DFT results

Q: What does DFT-r2SCAN give for ordered Ta0.25Nb0.75W [No. 47]?
A: The reflectivity (450 nm) is 52 %, the reflectivity (550 nm) is 51 %, the reflectivity (633 nm) is 57 % and the reflectivity (650 nm) is 60 %.

Task: estimate the DFT-r2SCAN result for the scandium rhodium silver boride Sc2Rh5AgB2 [No. 127].
Answer: reflectivity (450 nm) 50 %, reflectivity (550 nm) 54 %, reflectivity (633 nm) 59 % and reflectivity (650 nm) 59 %

Task: estimate the DFT-r2SCAN result for ErPdAl intermetallic [No. 62].
Answer: reflectivity (450 nm) 56 %, reflectivity (550 nm) 60 %, reflectivity (633 nm) 59 % and reflectivity (650 nm) 60 %

Q: What does DFT-r2SCAN give for the scandium rhodium germanide Sc2RhGe [No. 11]?
A: The reflectivity (450 nm) is 45 %, the reflectivity (550 nm) is 49 %, the reflectivity (633 nm) is 52 % and the reflectivity (650 nm) is 53 %.

Task: estimate the DFT-r2SCAN result for NiRu3Ga4 [Pmmm].
Answer: reflectivity (450 nm) 45 %, reflectivity (550 nm) 47 %, reflectivity (633 nm) 46 % and reflectivity (650 nm) 47 %

Q: What does DFT-r2SCAN give for ZrPt4Zn3 [Pmma]?
A: The reflectivity (450 nm) is 50 %, the reflectivity (550 nm) is 52 %, the reflectivity (633 nm) is 57 % and the reflectivity (650 nm) is 58 %.

Task: estimate the DFT-r2SCAN result for Pd8Al2Sn [C2/m].
Answer: reflectivity (450 nm) 52 %, reflectivity (550 nm) 58 %, reflectivity (633 nm) 60 % and reflectivity (650 nm) 61 %

Task: estimate the DFT-r2SCAN result for LaNiRu [Imma].
Answer: reflectivity (450 nm) 54 %, reflectivity (550 nm) 57 %, reflectivity (633 nm) 59 % and reflectivity (650 nm) 60 %

Q: What does DFT-r2SCAN give for LaScPd2Zn2 intermetallic [No. 164]?
A: The reflectivity (450 nm) is 43 %, the reflectivity (550 nm) is 50 %, the reflectivity (633 nm) is 62 % and the reflectivity (650 nm) is 63 %.

Q: What does DFT-r2SCAN give for TaNbRhAu intermetallic [No. 99]?
A: The reflectivity (450 nm) is 57 %, the reflectivity (550 nm) is 57 %, the reflectivity (633 nm) is 53 % and the reflectivity (650 nm) is 54 %.

Q: What does DFT-r2SCAN give for FeCoRh2 intermetallic [No. 123]?
A: The reflectivity (450 nm) is 60 %, the reflectivity (550 nm) is 56 %, the reflectivity (633 nm) is 57 % and the reflectivity (650 nm) is 57 %.

Q: What does DFT-r2SCAN give for Sc4PtCu3 [P4/mmm]?
A: The reflectivity (450 nm) is 26 %, the reflectivity (550 nm) is 38 %, the reflectivity (633 nm) is 51 % and the reflectivity (650 nm) is 53 %.

Task: estimate the DFT-r2SCAN result for La3Mg4Al2 [C2/m].
Answer: reflectivity (450 nm) 58 %, reflectivity (550 nm) 62 %, reflectivity (633 nm) 61 % and reflectivity (650 nm) 61 %

Task: estimate the DFT-r2SCAN result for Ca2ScPt4Ge3 [P-4m2].
Answer: reflectivity (450 nm) 41 %, reflectivity (550 nm) 46 %, reflectivity (633 nm) 39 % and reflectivity (650 nm) 40 %

Q: What does DFT-r2SCAN give for Sc3IrGa5 intermetallic [No. 189]?
A: The reflectivity (450 nm) is 50 %, the reflectivity (550 nm) is 55 %, the reflectivity (633 nm) is 49 % and the reflectivity (650 nm) is 49 %.

Q: What does DFT-r2SCAN give for YSc2Cu2Ga2 intermetallic [No. 166]?
A: The reflectivity (450 nm) is 41 %, the reflectivity (550 nm) is 52 %, the reflectivity (633 nm) is 51 % and the reflectivity (650 nm) is 52 %.

Task: estimate the r²SCAN+rVV10 result for LaYSe2 [R-3m].
Answer: reflectivity (450 nm) 17 %, reflectivity (550 nm) 39 %, reflectivity (633 nm) 53 % and reflectivity (650 nm) 57 %

Q: What does DFT-r2SCAN give for TiNbZnIn intermetallic [No. 47]?
A: The reflectivity (450 nm) is 48 %, the reflectivity (550 nm) is 50 %, the reflectivity (633 nm) is 50 % and the reflectivity (650 nm) is 51 %.

Q: What does DFT-r2SCAN give for La3Au2In3 intermetallic [No. 189]?
A: The reflectivity (450 nm) is 46 %, the reflectivity (550 nm) is 56 %, the reflectivity (633 nm) is 62 % and the reflectivity (650 nm) is 62 %.

Q: What does DFT-r2SCAN give for Cu5Zn3 [P4/mmm]?
A: The reflectivity (450 nm) is 44 %, the reflectivity (550 nm) is 90 %, the reflectivity (633 nm) is 96 % and the reflectivity (650 nm) is 96 %.

Task: estimate the DFT-r2SCAN result for Ni9Zn2Sn intermetallic [No. 123].
Answer: reflectivity (450 nm) 59 %, reflectivity (550 nm) 66 %, reflectivity (633 nm) 67 % and reflectivity (650 nm) 67 %

Q: What does DFT-r2SCAN give for LaIr4Sn6 intermetallic [No. 121]?
A: The reflectivity (450 nm) is 49 %, the reflectivity (550 nm) is 49 %, the reflectivity (633 nm) is 43 % and the reflectivity (650 nm) is 43 %.

Task: estimate the r²SCAN+rVV10 result for Th3Bi2N2 [C2/m].
Answer: reflectivity (450 nm) 45 %, reflectivity (550 nm) 42 %, reflectivity (633 nm) 42 % and reflectivity (650 nm) 42 %

Task: estimate the r²SCAN+rVV10 result for Sn3Te2Se [No. 71].
Answer: reflectivity (450 nm) 69 %, reflectivity (550 nm) 72 %, reflectivity (633 nm) 72 % and reflectivity (650 nm) 71 %

Task: estimate the DFT-r2SCAN result for Nb2Cr3Mn intermetallic [No. 166].
Answer: reflectivity (450 nm) 61 %, reflectivity (550 nm) 60 %, reflectivity (633 nm) 61 % and reflectivity (650 nm) 62 %

Q: What does DFT-r2SCAN give for Ti5Ga2Al intermetallic [No. 139]?
A: The reflectivity (450 nm) is 49 %, the reflectivity (550 nm) is 53 %, the reflectivity (633 nm) is 53 % and the reflectivity (650 nm) is 54 %.

Q: What does DFT-r2SCAN give for the lanthanum ruthenium germanide LaRuGe [No. 139]?
A: The reflectivity (450 nm) is 54 %, the reflectivity (550 nm) is 51 %, the reflectivity (633 nm) is 52 % and the reflectivity (650 nm) is 51 %.

Q: What does DFT-r2SCAN give for the yttrium platinum copper phosphide Y2Pt4CuP3 [No. 115]?
A: The reflectivity (450 nm) is 40 %, the reflectivity (550 nm) is 43 %, the reflectivity (633 nm) is 44 % and the reflectivity (650 nm) is 44 %.

Q: What does DFT-r2SCAN give for CoRh3Ga2 intermetallic [No. 123]?
A: The reflectivity (450 nm) is 57 %, the reflectivity (550 nm) is 54 %, the reflectivity (633 nm) is 51 % and the reflectivity (650 nm) is 50 %.

Q: What does r²SCAN+rVV10 give for K2IrBr6 [Fm-3m]?
A: The reflectivity (450 nm) is 17 %, the reflectivity (550 nm) is 14 %, the reflectivity (633 nm) is 12 % and the reflectivity (650 nm) is 12 %.

Q: What does DFT-r2SCAN give for Hf3Rh intermetallic [No. 123]?
A: The reflectivity (450 nm) is 50 %, the reflectivity (550 nm) is 57 %, the reflectivity (633 nm) is 57 % and the reflectivity (650 nm) is 57 %.

Q: What does DFT-r2SCAN give for the strontium palladium silicide SrPd11Si [No. 12]?
A: The reflectivity (450 nm) is 55 %, the reflectivity (550 nm) is 58 %, the reflectivity (633 nm) is 59 % and the reflectivity (650 nm) is 60 %.